Cd2SeS in I-42d, temperature: 300; Boltzmann equation in PET-MAD, on a structure that the potential relaxed and DFT didn't; Tr(κ_L)/3 at 300 K (BTE, ML interatomic potential) 6.47 W/(m K); phonon thermal conductivity in the direction of highest conductivity at 300 K from Boltzmann transport calculations with an ML potential 6.56 W/(m K); lattice thermal conductivity along the least conductive direction at 300 K (BTE, machine-learned potential) 6.30 W/(m K); max/min LTC anisotropy at 300 K (MLIP-BTE) 1.04; isotopically pure mean κ_L at 300 K (MLIP, BTE) 6.57 W/(m K); mean relative phonon linewidth at 300 K (BTE, machine-learning potential) 2.57 %
Tl2GaGe3SiBO12 in I-4, (100) surface; r2SCAN; ionization potential 6.2 eV